Within r2SCAN meta-GGA, Hf2Ru3Sb2 in R3m is found to have a hole–LO-phonon Fröhlich coupling α_h of 0.255, a hole polaron binding energy of 7.9 meV, an effective mass of the hole polaron of 0.42 mₑ and an effective longitudinal optical phonon frequency of 31 meV.
Within r²SCAN+U and HSE06, TmCrO4 in I4_122 is found to have a single-crystal elastic constant C11 of 252 GPa, a single-crystal elastic constant C12 of 74.4 GPa, a single-crystal elastic constant C13 of 98.0 GPa, a single-crystal elastic constant C33 of 338 GPa, a single-crystal elastic constant C44 of 55.3 GPa and a single-crystal elastic constant C66 of 21.2 GPa.